Ba8Sr7Bi8PdIn8O48 in P1, (10-1) surface; DFT (r2SCAN); surface energy 1.03 J/m²
trigonal CaHf15Ti16Al16 in No. 164; DFT (r2SCAN); bulk modulus 108 GPa
Fe13Sb3 in Pm-3m; DFT (r2SCAN); density 8.48 g/cm³; energy above competing phases 92 meV/atom; cohesive energy 4.18 eV/atom; states at Fermi level 0.75 per eV per atom
cubic SiN2 in No. 205, Te atom occupying a N lattice site (TeN); the study of a defect (r2SCAN, against HSE06's band edges); defect's formation energy in mid-gap, under the growth that favours it 14.36 eV